DFT results

ScTa on amorphous ZrO2 | r2SCAN with HSE06 band edges (remark: a learned potential made the glass; doubtful) | barrier height Φ_Bp: 4.24 eV
Amm2 BaTiO3(100) on C2/m As2Te3(100) | r2SCAN+rVV10 | work of separation per unit area: 0.308 J/m2 | minimum atom–atom distance between film and substrate: 2.86 Å | interfacial dipole energy: 0.500 eV
rhombohedral LaSb₅O₁₂ (101̄4)/cubic AlAs (110) | r2SCAN+rVV10 | work of separation per unit area: 1.82 J/m2 | minimum atom–atom distance between film and substrate: 1.79 Å | interfacial dipole energy: -0.580 eV
W7Mo (Im-3m) | DFT (r2SCAN) | B_0: 314 GPa
monolayer PtSe2 on PtTe2 | r2SCAN+rVV10 | unrelaxed separation energy per unit area: 0.278 J/m2 | vertical distance between the monolayer and the surface: 3.37 Å | WF of the contact: 4.40 eV | vacuum-level shift ΔE_vac upon sheet adsorption: 0.259 eV
spinel ZnGa2O4 (Fd-3m) | QSGW with the vertex | quasiparticle band gap from QSGW including vertex corrections: 5.96 eV | smallest direct gap in vertex-corrected quasiparticle self-consistent GW: 6.17 eV
Ni₂Si/CdS (0001) stack | r2SCAN with HSE06 band edges (remark: this method failed a lab check: a barrier's change between two contacts on one III–V crystal; this method failed a lab check: a barrier's change between two nitrides or other such compounds on Si or Ge) | barrier height Φ_Bn: -0.0642 eV | barrier height Φ_Bp: 2.23 eV
cubic ZrCoBi (110)/cubic InP (110) | r2SCAN+rVV10 | work of separation per unit area: 2.23 J/m2 | minimum atom–atom distance between film and substrate: 2.20 Å | interfacial dipole energy: -0.293 eV
cubic YRh₂ (100)/orthorhombic Ba₃GeO (010) | r2SCAN+rVV10 (remark: this method failed a lab check: work of separation) | work of separation per unit area: 1.79 J/m2
Pt(111) on Y2SiO5(001) (X2 oxyorthosilicate structure) | r2SCAN+rVV10 (remark: this method failed a lab check: a work of adhesion's change between two substrates) | interface separation energy: 1.13 J/m2 | adhesion work (no more than twice the surface energy of the metal): 1.13 J/m2 | wetting angle: 118 deg
orthorhombic LiC (011)/monoclinic HfZrO₄ (001) [ferroelectric hafnia (100)] | r2SCAN+rVV10 | work of separation per unit area: 1.22 J/m2 | minimum atom–atom distance between film and substrate: 1.81 Å | interfacial dipole energy: -1.64 eV
cubic LaSe (100)/cubic InAs (100) | r2SCAN+rVV10 with HSE06 band edges (remark: this method failed a lab check: a barrier's change between two metals on one substrate) | barrier height Φ_Bn: -0.782 eV | barrier height Φ_Bp: 1.07 eV
P-3m1 Pr2O2Se(01-11) on Fd-3m Si(100) | r2SCAN+rVV10 | minimum atom–atom distance between film and substrate: 1.71 Å | interfacial dipole energy: -1.73 eV
hexagonal BaAgP (0001)/tetragonal Sm₂O₂Te (101), coincidence cell 2 | r2SCAN+rVV10 with HSE06 band edges (remark: 4f levels left out) | VBM of BaAgP relative to Sm₂O₂Te: 1.03 eV | CBM of BaAgP relative to Sm₂O₂Te: -0.259 eV
Cu₃Al in contact with Al₂O₃ | r2SCAN with HSE06 band edges (remark: a learned potential made the glass; doubtful) | barrier height Φ_Bp: 4.23 eV
tetragonal Ba₂ZnN₂ (001)/cubic GaAs (100) | r2SCAN+rVV10 | work of separation per unit area: 1.45 J/m2 | minimum atom–atom distance between film and substrate: 1.90 Å | interfacial dipole energy: -2.74 eV